Computed values

formula, symmetry, case, functional, metastable transition level above valence band (+4/+3) [eV], metastable transition level below conduction band (+4/+3) [eV], metastable transition level above valence band (+2/+1) [eV], metastable transition level below conduction band (+2/+1) [eV], metastable transition level above valence band (+1/0) [eV], metastable transition level below conduction band (+1/0) [eV]
monoclinic HfO2, P21/c, N on O's site next to interstitial Li, HSE, 1.26, 4.43, 1.46, 4.23, 1.41, 4.27